First-principles data

clean Ru(0001) surface, reaction HBpin → B(pin)* + H* (HBpin = pinacolborane), slab cell with a surface area of 1.01 nm² by r²SCAN+rVV10 => q_Bader of the reacting Ru atom at the transition state -0.07 e, q_Bader of the reacting B atom at the transition state 1.48 e, q_Bader of the reacting H atom at the transition state -0.17 e